Calculated properties

crystal & space group & system & theory & result \\
\hline
GaFeMn$_6$C$_2$ & #225 & - & DFT (r2SCAN) & DOS within ~0.2 eV of E$_F$ 0.671 states/eV per atom; spin polarisation near the Fermi level -30.28 %; largest local spin magnetic moment μ$_{spin}$ 3.225 Bohr magnetons \\
PbCdTe$_2$ & #123 & - & optB88-vdW & DOS within ~0.2 eV of E$_F$ 0.288 states/eV per atom; mean Fermi speed 4.305 10⁵ m/s; polycrystalline shear modulus in the Voigt-Reuss-Hill approximation 21.45 GPa; Young's modulus (Voigt–Reuss–Hill average) 55.53 GPa; single-crystal elastic constant C11 73.66 GPa; single-crystal elastic constant C12 46.71 GPa \\
GaPd$_2$Zr & #194 & - & TPSS & DOS within ~0.2 eV of E$_F$ 0.608 states/eV per atom \\
TiCuB & P-3m1 & - & DFT (LDA) & DOS within ~0.2 eV of E$_F$ 0.472 states/eV per atom \\
CoIrMnGe & #216 & - & hybrid DFT (HSE06) & DOS within ~0.2 eV of E$_F$ 0.242 states/eV per atom; spin polarisation near the Fermi level 41.07 %; polycrystalline shear modulus in the Voigt-Reuss-Hill approximation 75.39 GPa; Young's modulus (Voigt–Reuss–Hill average) 198.6 GPa; single-crystal elastic constant C11 240.7 GPa; single-crystal elastic constant C12 150.6 GPa \\
Zr$_6$Y$_2$SO & #225 & - & DFT (LDA) & DOS within ~0.2 eV of E$_F$ 0.761 states/eV per atom \\
In$_3$AuCo$_2$Ni$_4$ & #6 & - & DFT (LDA) & DOS within ~0.2 eV of E$_F$ 1.212 states/eV per atom; spin polarisation near the Fermi level -54.17 %; largest local spin magnetic moment μ$_{spin}$ 1.652 Bohr magnetons \\
PtU & #63 & +1.2% isotropic strain within the (001) plane & DFT (LDA) & DOS within ~0.2 eV of E$_F$ 2.492 states/eV per atom; mean Fermi speed 1.230 10⁵ m/s; spin polarisation near the Fermi level 16.00 % \\
TiMoTaC3 & P3m1 & -3% uniaxial strain along [0001], other dimensions held & hybrid DFT (HSE06) & DOS within ~0.2 eV of E$_F$ 0.253 states/eV per atom \\
RuBaN$_3$ & #26 & - & hybrid DFT (HSE06) & DOS within ~0.2 eV of E$_F$ 0.157 states/eV per atom \\
PbAu & #194 & cell parameters taken from AuSn & r²SCAN-L & DOS within ~0.2 eV of E$_F$ 0.314 states/eV per atom; mean Fermi speed 12.46 10⁵ m/s \\
cubic Laves phase Rh$_2$Eu & - & -2.4% isotropic strain within the (001) plane & WC & DOS within ~0.2 eV of E$_F$ 2.558 states/eV per atom; spin polarisation near the Fermi level 76.24 %; largest local spin magnetic moment μ$_{spin}$ 6.546 Bohr magnetons \\
1T-VS$_2$ & - & -1.5% isotropic strain within the (10$\bar{1}$0) plane & rev-vdW-DF2 & DOS within ~0.2 eV of E$_F$ 0.707 states/eV per atom; mean Fermi speed 3.286 10⁵ m/s; E$_{strain}$ 3.372 meV atom⁻¹; direction-averaged in-plane stress σ$_{ip}$ (positive for tension) -2.073 GPa \\
Cu$_4$Pt$_3$ & #160 & +3% isotropic strain within the (10$\bar{1}$0) plane & DFT (PBEsol) & DOS within ~0.2 eV of E$_F$ 0.525 states/eV per atom; E$_{strain}$ 24.12 meV atom⁻¹; direction-averaged in-plane stress σ$_{ip}$ (positive for tension) 9.322 GPa \\
ZnPd$_2$Co & #99 & - & AM05+SOC & DOS within ~0.2 eV of E$_F$ 0.830 states/eV per atom; largest local spin magnetic moment μ$_{spin}$ 1.589 Bohr magnetons; maximum on-site orbital magnetic moment (absolute value) 0.089 Bohr magnetons \\
ZnGa3 & P4/mmm & - & WC & DOS within ~0.2 eV of E$_F$ 0.400 states/eV per atom; mean Fermi speed 11.74 10⁵ m/s \\